DFT results

formula & space group & case & theory & remark & result \\
\hline
a-SiO2 (1.4 free OH nm⁻²) & - & etch step (*O)3Si(OH) + HF(g) → (*O)2SiF(OH) + *OH (HF breaking the Si-O back bond, with a neighbouring group of the surface as the proton's relay), Si site, reactant r(Si-O) = 1.62, 1.63, 1.65, 1.66 Å, rupture of the 1.63 Å bond, A_cell = 1.45 nm² & rev-vdW-DF2//r2SCAN+rVV10 & not checked against measurements; one patch of a glass that a learned potential made; one site of one small amorphous model; the surface is metastable, as it has a lower form & net energy change from non-interacting reactants to product at the preferred site among those tested -1.77 eV \\
the reaction AlHCl2* → AlHCl* + Cl* on Al-terminated NiAl(100) & - & - & optB88-vdW//rev-vdW-DF2 & the same calculation in rev-vdW-DF2 missed its lab check & reaction barrier measured from the adsorbed reactant 0.30 eV; transition-state energy relative to the gas-phase reactant -2.34 eV \\
initially clean Cu(111) surface with N at a coverage of 18.2 × 10¹⁴ cm⁻² & - & recoil ejection of N from the surface, outermost N atom with 4 N-Cu bonds to the surface, 6.513 eV recoil along the outward surface normal, 0.66 nm² cell, 0 K, single trajectory & r2SCAN molecular dynamics & - & normal component of the N kinetic energy after 76.19 fs 0.68 eV \\
bare TiN(111), ending in Ti & - & recoil ejection of Ti from the surface, outermost Ti atom with 3 Ti-N bonds to the surface, 7.34 eV recoil along the outward surface normal, 0.93 nm² cell, 0 K, single trajectory & r2SCAN molecular dynamics & - & net potential-energy increase ΔEp after 9.78 fs 1.03 eV; net potential-energy increase ΔEp after 21.21 fs 2.52 eV; net potential-energy increase ΔEp after 34.05 fs 3.23 eV; net potential-energy increase ΔEp after 45.49 fs 3.51 eV; net potential-energy increase ΔEp after 60.27 fs 4.12 eV; net potential-energy increase ΔEp after 73.88 fs 4.79 eV \\
amorphous InZnO_x (In/Zn = 2/1) & - & O atom (bonded to 2 In and 2 Zn; 2.56 Å from the defect) at an O vacancy holding one H (charge +1; as H on metal; the missing O was bonded to 4 In; nearest metals In at 2.1 Å, In at 2.2 Å, In at 2.4 Å, In at 2.8 Å and Zn at 3.7 Å) & r2SCAN meta-GGA & such values missed their lab check; a learned potential made the glass; the structure isn't a minimum in HSE06 & oxygen-17 quadrupolar coupling C_Q 3.14 MHz; η (EFG) 0.64 \\
dysprosium oxide (Dy2O3) & Ia-3 & point defect K_{i} & HSE06 hybrid DFT & this charge state isn't settled & shortest K–O separation, defect charge -1 2.38 Å \\
non-crystalline In–Ga–Zn oxide with [In]:[Ga]:[Zn] = 4:1:1 & - & O atom (neighbours In at 2.06 Å (which has 5 O), Zn at 2.13 Å (5 O), In at 2.15 Å (6 O), In at 2.29 Å (7 O)), sample 7, generated by quenching, no defect introduced & r2SCAN ΔSCF & not checked against measurements; a learned potential made the glass & core-electron binding energy shift ΔCEBE of O 1s from the O mean in the defect-free film -0.28 eV \\
tantalum nitride (TaN) & P-62m & ε phase, tension parallel to [0001] under uniaxial-stress conditions & DFT (PBEsol) & - & true stress at 15% tensile strain 57.1 GPa; true stress at 17.5% tensile strain 62.1 GPa \\
gaseous La(NCO)3 & - & name: tris(isocyanato)lanthanum & ωB97M-V//ωB97X-D3(BJ) & not checked against measurements & IP_vert 10.61 eV; adiabatic IE 9.70 eV; EA_vert 1.37 eV; adiabatic electron affinity Eea 1.51 eV; vertical detachment energy of the anion 1.74 eV \\
NH2/NH-terminated β-Si3N4(10-10) with 4.5 NH2 nm⁻² and 4.5 NH nm⁻² & - & B atom (bonded to 3 Cl, and to N of the surface) of intact adsorbed BCl3, at a coverage of 0.76/nm² & r2SCAN ΔSCF on r2SCAN+rVV10 geometries & not checked against measurements & ΔBE(B 1s) vs. gas-phase BCl3 (reference B bonded to 3 Cl) -2.89 eV; initial-state term of ΔEB(B 1s) relative to B attached to 3 Cl in BCl3 gas -1.57 eV; final-state relaxation contribution to the B 1s chemical shift from boron bonded to 3 chlorine atoms in the free BCl3 molecule -1.32 eV \\
monoclinic zirconia & - & point defect Au_{Zr}, charge 0, spin 1/2, about C1 symmetry, nucleus: Zr with 7 O at 2.06 to 2.25 Å, 4.77 Å from the atom with the most spin & PBEsol on HSE06 geometries & this charge is never the stable one; the isotropic part is numerically unsure by about 3 MHz; the isotropic part lacks core polarization & isotropic ⁹¹Zr HFCC -3.86 MHz \\
interstitial H near the interface of SiO2 on Si0.5Ge0.5(001) strained to Si & - & 5.4 Å into the amorphous SiO2 from interface 1, bonded to 1 O at charge +1, bonded to 1 Si at charge -1 & TASK & one site in one model; a metastable level in HSE06; its depth differs with its charge; the same calculation in HSE06 missed its lab check & ε(+1/0) − E_VBM, Si0.5Ge0.5 0.26 eV \\